First-principles data

We ran PBEsol on tetragonal Ba2 O6 Sn1 Ta1 (space group P4/mmm) (+2.4% biaxial strain in (100), no Poisson relaxation) and found that its ⟨dNN⟩ is 2.231 Å, its minimum distance from Ba to its nearest neighbors is 2.970 Å and its longest Ba bond length in the first coordination shell is 3.052 Å.
We ran PBEsol on Pb3SSeTe (space group P3m1) and found that its electron band mass is 0.12 m0.
When trigonal Ga2 In1 N3 (space group P-3m1) (uniaxial strain ∥ [11-20]: -1%) is calculated with HSE06@PBE, the calculated band-gap energy is 1.3 eV.
When InSbSe2Te (space group R3m) is calculated with PET-MAD-S 1.6+D3(BJ) (machine-learned potential), the cell volume per atom is 28 Å³/atom.